## β-Si3N4(0001) with 6.0 NH2 and 6.0 NH per nm², reaction N-H* + Mo(NtBu)2(NMe2)2 → N-Mo(NtBu)2(NMe2)* + HNMe2 (first ligand exchange), 1.50 nm² cell
r2SCAN+rVV10 results
R(H-N) in the transition-state geometry, new bond: 1.26 Å
R(Mo-N) in the transition-state geometry, new bond: 2.31 Å
R(N-H) in the transition-state geometry, bond broken: 1.34 Å
R(Mo-N) in the transition-state geometry, bond broken: 2.20 Å
lower bound on the TS imaginary frequency: 1171 cm⁻¹

## hydroxylated wurtzite ZnO(0001) with 5.6×10¹⁴ cm⁻² bridging OH groups, reaction O-H* + ZrCp(NMe2)3 → O-Zr(C5H5)(NMe2)2* + HNMe2 (first ligand exchange), periodic surface cell, 1.08 nm²
r2SCAN+rVV10 results
remark: other bonds change too; the polar slab has an unscreened field
R(H-N) in the transition-state geometry, new bond: 1.43 Å
R(Zr-O) in the transition-state geometry, new bond: 2.09 Å
R(O-H) in the transition-state geometry, bond broken: 1.10 Å
R(Zr-N) in the transition-state geometry, bond broken: 2.37 Å
lower bound on the TS imaginary frequency: 312 cm⁻¹

## clean TiN(100), reaction pyrrole → C4H4N* + H* (by C-H scission, with the H going to the surface's N), simulation cell cross-section 1.16 nm²
r2SCAN+rVV10 results
remark: its electronic state is in doubt
H–N separation at the saddle point for the bond that forms: 1.26 Å
C–H separation at the saddle point for the bond that breaks: 1.48 Å
lower limit of the transition-state imaginary frequency: 1155 cm⁻¹

## a-Si2N2O with mixed termination (1.7 NH2 + 3.4 OH + 3.4 NH per nm²), reaction O-H* + Hf(NMe2)4 → O-Hf(NMe2)3* + HNMe2 (with further changes of bonds; Hf(NMe2)4 = tetrakis(dimethylamido)hafnium), simulation cell cross-section 1.18 nm²
r2SCAN+rVV10 results
remark: one patch of a glass that a learned potential made; the slab has a lower form
H–N separation at the saddle point for the bond that forms: 1.04 Å
Hf–O separation at the saddle point for the bond that forms: 2.85 Å
O–H separation at the saddle point for the bond that breaks: 1.72 Å
Hf–N separation at the saddle point for the bond that breaks: 2.35 Å
lower limit of the transition-state imaginary frequency: 38 cm⁻¹
zero-point energy correction to the transition-state energy relative to the separated reactants: 0.35 eV

## AlN(0001), with NH2 on three in four of the top Al atoms and NH3 on the rest, reaction N-H* + Hf(NMe2)4 → N-Hf(NMe2)3* + HNMe2 (Hf(NMe2)4 = tetrakis(dimethylamido)hafnium), 1.00 nm² cell
r2SCAN+rVV10 results
remark: crowded by its periodic images; the polar slab has an unscreened field
H–N separation at the saddle point for the bond that forms: 1.22 Å
Hf–N separation at the saddle point for the bond that forms: 2.54 Å
N–H separation at the saddle point for the bond that breaks: 1.39 Å
Hf–N separation at the saddle point for the bond that breaks: 2.23 Å
lower limit of the transition-state imaginary frequency: 575 cm⁻¹
zero-point energy correction to the transition-state energy relative to the separated reactants: 0.01 eV

## monoclinic ZrO2(-111), hydroxylated (4.5 bridging OH per nm²), reaction O-H* + Hf(NEtMe)4 → O-Hf(NEtMe)3* + HNEtMe (Hf(NEtMe)4 = tetrakis(ethylmethylamido)hafnium), simulation cell cross-section 1.33 nm²
r2SCAN+rVV10 results
H–N separation at the saddle point for the bond that forms: 1.59 Å
Hf–O separation at the saddle point for the bond that forms: 2.17 Å
O–H separation at the saddle point for the bond that breaks: 1.03 Å
lower limit of the transition-state imaginary frequency: 80 cm⁻¹

## bare Cu(111) surface, reaction aniline → NHPh* + H* (dissociative adsorption), periodic surface cell, 0.88 nm²
r2SCAN+rVV10 results
R(H-N) in the transition-state geometry, bond broken: 1.62 Å
lower bound on the TS imaginary frequency: 1067 cm⁻¹

## SiO2(101) surface (α-cristobalite) bearing 4.9 OH/nm² as single silanols, reaction O-SiH(NMe2)2* + H → O-SiH(NMe2)* + HNMe2 (ligand's removal by a hydrogen atom; following O-H* + SiH(NMe2)3 → O-SiH(NMe2)2* + HNMe2; the grafted Si is bonded to one O of the surface), periodic surface cell, 1.63 nm²
r2SCAN+rVV10 results
remark: the saddle covers only part of the step
R(H-N) in the transition-state geometry, new bond: 1.28 Å
R(Si-N) in the transition-state geometry, bond broken: 1.79 Å
lower bound on the TS imaginary frequency: 924 cm⁻¹